RPBE on rescaled r2SCAN geometries run on Cu (Fm-3m), Al-Al pair (Al on Cu's site), 108-site supercell, 2.70 Å apart, on lattice sites 2.53 Å apart, sharing 4 host neighbours (remark: the same calculation in r2SCAN missed its lab check on indium's pairs in Cu and Ag) finished: pair binding energy (positive when binding is favorable) = -0.146 eV
r2SCAN meta-GGA run on cubic Al (Fm-3m), substitutional-interstitial Mo-O pair (Mo on the Al site), 108-site cell, 2.19 Å separation, no common host neighbours, O with 3 Al neighbours (remark: not checked against measurements) finished: pair binding energy (positive when binding is favorable) = -0.706 eV